Computed values

crystal, case, method, remark, "Et − Ev (+5/+4), a-In₂O₃ [eV]", "Et − Ev (+5/+2), a-In₂O₃ [eV]"
N substituting for O near the a-HfO₂/a-In₂O₃ interface, 0.6 Å into the amorphous In2O3 from interface 1, r²SCAN, one site in one model; one charge is only metastable; the glass itself may hold the carrier; includes a wider rearrangement of the stack; an unsure charge correction; the same calculation in HSE06 missed its lab check, 1.64, 1.40